Simulation summary

At the DFT (r2SCAN) level, Cl occupying the oxygen site in a-InGaZnO4 (charge +1, as a chloride ion, with Cl bonded to Ga at 2.37 Å, In at 2.43 Å, In at 2.58 Å) (remark: a learned potential made the glass; a lower form of another sort isn't counted) shows a highest harmonic frequency from a partial Hessian of the defect atoms only of 352 cm^-1 and a Bader effective charge of that Cl of -0.65 e.